Calculated properties

Formula & Symmetry & System & Functional & Remark & Formation energy [eV atom⁻¹] \\
\hline
trigonal Hf2MoWFe8 & No. 156 & - & DFT (r2SCAN) & doubtful: it includes the strain energy of another functional's geometry & 0.09 \\
Li3GaIn2O6 & C2/m & - & DFT-PBE & - & -1.81 \\
orthorhombic Sn2Pb2SSe2Te & No. 47 & - & LAK & - & -0.45 \\
Mo2S3Te & - & two-dimensional crystal & LAK & doubtful: it includes the strain energy of another functional's geometry & -0.74 \\
monoclinic Ge4S2TeSe & No. 7 & - & PET-MAD-S 1.6 (machine-learned potential) & doubtful: it includes the strain energy of another functional's geometry & -0.15 \\
monoclinic SnGeSi & No. 12 & - & DFT-PBEsol & - & 0.07 \\
rhombohedral BiSbSeTe2 & No. 160 & - & SevenNet-0+D3(BJ) (machine-learned potential) & - & -0.23 \\
monoclinic Bi2Sb2SSe5 & No. 6 & - & PBE+D3 & doubtful: it includes the strain energy of another functional's geometry & -0.35 \\
monoclinic Mg4Zn3HgSe2Te6 & No. 8 & - & PBEsol+D3(BJ) & doubtful: it includes the strain energy of another functional's geometry & -0.48 \\
orthorhombic FePd2Pt & No. 69 & - & SevenNet-l3i5 (machine-learned potential) & - & -0.10 \\
rhombohedral Ga5PAs2Sb2 & No. 160 & - & DFT-PBEsol & - & -0.20 \\
In2Ga2AlP5 & Cm & - & SevenNet-l3i5 (machine-learned potential) & - & -0.38 \\